crystal	space group	system	theory	remark	result	observed
Zr4Ni4LiAg	P4/mbm	-	DFT (PBEsol)	-	volume 16.1 Å³/atom	-
VPt3S3Se5	P3m1, #156	-	r2SCAN+D3(BJ)	-	density of states within about 0.4 eV of the Fermi level 0.261 states/eV per atom; spin polarisation near the Fermi level 63.36 %; largest spin moment on one atom 1.521 μB	-
ordered InAs0.5P0.5	P4/mmm, #123	-	hybrid DFT (HSE06)	doubtful	mean Fermi velocity 7.894 10⁵ m/s	-
Mo2Ni	I4/mcm, #140	(001) in-plane biaxial strain of +1.6%	EAM (force field)	-	volume 14.4 Å³/atom	-
HgAl2O4	P-42m, #111	-	DFT (r2SCAN)	doubtful	hole mass (harmonic mean over directions) 4.075 m_e	-
Ta6CrMo5	Immm, #71	-	MACE-MPA-0 (machine-learned potential)	-	bulk modulus 275 GPa	-
C4H5NO4Te	P-1, #2	-	optB88-vdW	-	calculated band gap 1.34 eV	-
BaIn6Si2	P4/mmm	on the lattice of BaIn6Al2	optPBE-vdW	-	density of states within about 0.2 eV of the Fermi level 0.565 states/eV per atom	-
Hf3PdO	Cmcm, #63	-	PET-OMat-S (machine-learned potential)	-	lowest optical phonon at the zone centre (negative if imaginary) 59.92 cm⁻¹	-
ZrTiV2Pd12	I4/mmm, #139	-	DFT (PBEsol)	-	density of states within about 0.4 eV of the Fermi level 0.697 states/eV per atom; largest spin moment on one atom 1.394 μB	-
ordered ZnSe0.5Te0.5	P3m1, #156	-	hybrid DFT (HSE06)	-	calculated band gap 1.47 eV	ZnSe0.5Te0.5 (alloy, F-43m): band gap = 2.3 eV
ZrGe5P8	I-4	-	PET-MAD-S 1.6 (machine-learned potential)	-	lowest optical phonon at the zone centre (negative if imaginary) -56.11 cm⁻¹	-
tetragonal BiOI	-	-	LDA+U	-	calculated smallest direct gap 1.797 eV	smallest direct gap = 1.94 eV (298 K, optical absorption)
Ti2SiCrC4	P3m1, #156	keeping the Ti2SiMoC4 lattice	DFT (LDA)	-	density of states within about 0.2 eV of the Fermi level 0.302 states/eV per atom; spin polarisation near the Fermi level -3.62 %; largest spin moment on one atom 1.576 μB	-
CrPt5As	P4/mmm, #123	-	DFT (PBEsol)	-	net magnetic moment 0.45 μB/atom	-
B11 TiAu	-	-	PBEsol+DMFT	-	largest lasting moment of a d shell in the paramagnet 0.087 μB; largest instantaneous moment of a d shell 1.658 μB; mass enhancement of the quasiparticles 1.153	-
Sc6TeSe	Amm2	+1% biaxial strain in the (001) plane	PET-OMAD-S (machine-learned potential)	-	volume 21.9 Å³/atom	-
Ca2V2S3O3	Fmm2, #42	-	DFT (LDA)	not the ground state; doubtful: it includes the strain energy of another functional's geometry	formation energy -2.31 eV/atom	-
MoBiF6	R-3, #148	-	mBJ	doubtful	hole mass (harmonic mean over directions) 3.550 m_e	-
CsIBr	C2/m, #12	C2/m-type order, 50% pairs of dissimilar atoms	DFT (r2SCAN)	-	calculated band gap 2.37 eV	-
CuFe2Si	Fm-3m, #225	-	BEEF-vdW	-	bulk modulus 187 GPa	-
TiMo3	R-3m, #166	(11-20) in-plane biaxial strain of -1.5%	SevenNet-0 (machine-learned potential)	-	energy relative to the unstrained cell 3.032 meV/atom; mean in-plane stress, positive in tension -1.908 GPa	-
Cr2Ni2AgAu3	Fmmm, #69	-	DFT (PBEsol)	-	density of states within about 0.2 eV of the Fermi level 0.705 states/eV per atom; spin polarisation near the Fermi level 77.28 %; shear modulus (Hill average) 56.01 GPa; Young's modulus (Hill average) 151.0 GPa; largest spin moment on one atom 3.410 μB; Poisson's ratio (Hill average) 0.348	-
ScTaPt4Ga2	P-6m2, #187	at p = 9 GPa	hybrid DFT (HSE06)	-	calculated band gap 0.00 eV	-